Computed values

With PBEsol + non-self-consistent spin-orbit coupling on rescaled r2SCAN geometries, we obtain for a free-standing 1.27 nm thick (110) film of Al3Zr (I4/mmm) (D023 structure, 9 atomic layers, both faces Al-terminated) a density of states at the Fermi level of 0.294 states/(eV atom). With LDA on PBEsol geometries, we obtain for randomly placed Si vacancies in YSi (Cmcm) (6.2 per 100 lattice sites, or 12% of the Si sites, begun with parallel moments) (remark: relaxed without spin) a density of states at the Fermi level of 0.71 states/(eV atom). With r2SCAN on PBEsol geometries, we obtain for randomly placed Nb atoms on Al sites in CuAl2 (I4/mcm) (6.2 per 100 lattice sites, or 9% of the Al sites) a density of states at the Fermi level of 0.35 states/(eV atom). With r2SCAN on PBEsol geometries, we obtain for randomly distributed substitutional Mg on Ru sites in ruthenium monoaluminide (RuAl) (Pm3̄m, no. 221) (11.8 per 100 lattice sites, or 24% of the Ru sites) a density of states at the Fermi level of 0.31 states/(eV atom). With r2SCAN, we obtain for a free-standing (101̄0) slab, 0.48 nm thick, of rhenium (Re) (P6₃/mmc, no. 194) (4 atomic layers, both faces Re-terminated and cut 0.80 Å above the next layer) a density of states at the Fermi level of 0.775 states/(eV atom). Calculations on a free-standing 0.43 nm diameter [001] nanowire of TiSi2 (Fddd) (with a the shortest axis and c the longest, 9 atoms per repeat, as Ti3Si6) with RPBE on rescaled r2SCAN geometries (remark: partly reconstructed from the ideal cut) yield a density of states at the Fermi level (broadened, with the Fermi level inside its gap) of 0.389 states/(eV atom). Calculations on randomly placed Pd atoms on Ru sites in Ru (P63/mmc) (3.1 per 100 lattice sites) with LDA on PBEsol geometries yield a density of states at the Fermi level of 0.88 states/(eV atom). With r2SCAN, we obtain for a free-standing (110) slab, 2.94 nm thick, of moly disilicide (MoSi₂) (I4/mmm, no. 139) (13 atomic layers, with 5.6 N atoms/nm² adsorbed in an ordered layer on the top face) a density of states at the Fermi level (per atom of the conductor) of 0.154 states/(eV atom).